Computed values

Within diffusion Monte Carlo on cohesion (with LDA's fixed nodes, against r2SCAN), SrCaS2 in I41/amd is found to have a correction by diffusion Monte Carlo to the cohesive energy of -0.09 eV per atom.

Within diffusion Monte Carlo on cohesion (with LDA's fixed nodes, against r2SCAN), zinc-blende BeSe is found to have a correction by diffusion Monte Carlo to the cohesive energy of -0.14 eV per atom.

tetragonal BeSi(AsO$_{4}$)$_{2}$ in P$\bar{4}$ was studied in diffusion Monte Carlo on cohesion (with LDA's fixed nodes, against r2SCAN), where its correction by diffusion Monte Carlo to the cohesive energy equals 0.06 eV per atom.

monoclinic Na(H$_{2}$S)(SeH) in C2/m was studied in diffusion Monte Carlo on cohesion (with LDA's fixed nodes, against r2SCAN+rVV10), where its correction by diffusion Monte Carlo to the cohesive energy equals -0.01 eV per atom.

Within diffusion Monte Carlo on cohesion (with LDA's fixed nodes, against r2SCAN), SiI4 in Pbcn is found to have a correction by diffusion Monte Carlo to the cohesive energy of 0.10 eV per atom.

rhombohedral Y$_{2}$(CN$_{2}$)$_{3}$ in R$\bar{3}$c was studied in diffusion Monte Carlo on cohesion (with LDA's fixed nodes, against r2SCAN), where its correction by diffusion Monte Carlo to the cohesive energy equals 0.01 eV per atom.

rock-salt SrTe in Fm$\bar{3}$m was studied in diffusion Monte Carlo on cohesion (with LDA's fixed nodes, against r2SCAN), where its correction by diffusion Monte Carlo to the cohesive energy equals 0.01 eV per atom.

magnesite (MgCO$_{3}$) in R$\bar{3}$c was studied in diffusion Monte Carlo on cohesion (with LDA's fixed nodes, against r2SCAN+rVV10), where its correction by diffusion Monte Carlo to the cohesive energy equals -0.15 eV per atom.

Within diffusion Monte Carlo on cohesion (with LDA's fixed nodes, against r2SCAN+rVV10), tetragonal SF$_{2}$ in P4$_{2}$/mnm is found to have a correction by diffusion Monte Carlo to the cohesive energy of -0.26 eV per atom.

Within diffusion Monte Carlo on cohesion (with LDA's fixed nodes, against r2SCAN), MgBe4CN2 in R-3m is found to have a correction by diffusion Monte Carlo to the cohesive energy of -0.23 eV per atom.

rhombohedral CaMgTe$_{2}$ in R$\bar{3}$m was studied in diffusion Monte Carlo on cohesion (with LDA's fixed nodes, against r2SCAN+rVV10), where its correction by diffusion Monte Carlo to the cohesive energy equals -0.14 eV per atom.

rhombohedral Ba$_{2}$Mg(NH$_{2}$)$_{6}$ in R$\bar{3}$ was studied in diffusion Monte Carlo on cohesion (with LDA's fixed nodes, against r2SCAN), where its correction by diffusion Monte Carlo to the cohesive energy equals -0.01 eV per atom.

Within diffusion Monte Carlo on cohesion (with LDA's fixed nodes, against r2SCAN), hexagonal Mg$_{3}$BN$_{3}$ is found to have a correction by diffusion Monte Carlo to the cohesive energy of -0.06 eV per atom.

Within diffusion Monte Carlo on cohesion (with LDA's fixed nodes, against r2SCAN), monoclinic MgBe$_{8}$P$_{6}$ in P2$_{1}$/m is found to have a correction by diffusion Monte Carlo to the cohesive energy of -0.30 eV per atom.

Within diffusion Monte Carlo on cohesion (with LDA's fixed nodes, against r2SCAN+rVV10), tetragonal BaSO$_{4}$ in P4/nmm is found to have a correction by diffusion Monte Carlo to the cohesive energy of -0.15 eV per atom.

hexagonal LiAlB$_{4}$C$_{4}$ in P6$_{3}$mc was studied in diffusion Monte Carlo on cohesion (with LDA's fixed nodes, against r2SCAN), where its correction by diffusion Monte Carlo to the cohesive energy equals -0.08 eV per atom.

orthorhombic CsSb in P2$_{1}$2$_{1}$2$_{1}$ was studied in diffusion Monte Carlo on cohesion (with LDA's fixed nodes, against r2SCAN+rVV10), where its correction by diffusion Monte Carlo to the cohesive energy equals -0.14 eV per atom.

rhombohedral LiSbF$_{6}$ in R$\bar{3}$ was studied in diffusion Monte Carlo on cohesion (with LDA's fixed nodes, against r2SCAN+rVV10), where its correction by diffusion Monte Carlo to the cohesive energy equals -0.01 eV per atom.

Within diffusion Monte Carlo on cohesion (with LDA's fixed nodes, against r2SCAN), K4BeP2 in Fdd2 is found to have a correction by diffusion Monte Carlo to the cohesive energy of -0.05 eV per atom.

monoclinic Zr(HPO$_{4}$)F$_{2}$ in C2/m was studied in diffusion Monte Carlo on cohesion (with LDA's fixed nodes, against r2SCAN+rVV10), where its correction by diffusion Monte Carlo to the cohesive energy equals -0.11 eV per atom.

Within diffusion Monte Carlo on cohesion (with LDA's fixed nodes, against r2SCAN+rVV10), BeB10CAs2 in Cm is found to have a correction by diffusion Monte Carlo to the cohesive energy of -0.24 eV per atom.

Within diffusion Monte Carlo on cohesion (with LDA's fixed nodes, against r2SCAN), CaSiN2 in I-42d is found to have a correction by diffusion Monte Carlo to the cohesive energy of -0.03 eV per atom.

orthorhombic SrMgF$_{4}$ in Cmc2$_{1}$ was studied in diffusion Monte Carlo on cohesion (with LDA's fixed nodes, against r2SCAN), where its correction by diffusion Monte Carlo to the cohesive energy equals -0.03 eV per atom.

orthorhombic AlSbO$_{4}$ in Cmmm was studied in diffusion Monte Carlo on cohesion (with LDA's fixed nodes, against r2SCAN), where its correction by diffusion Monte Carlo to the cohesive energy equals 0.03 eV per atom.